Simulation summary

RbPbF3 (R3c) by HSE06 => calculated band gap 5.21 eV
CsTaTe3 (P63/mmc) by HSEsol => calculated band gap 0.00 eV
U2Mn3FeGe4 (C2) by r²SCAN => calculated band gap 0.00 eV
AuAgCs2Cl6 (No. 108) by HSE06 => calculated band gap 2.21 eV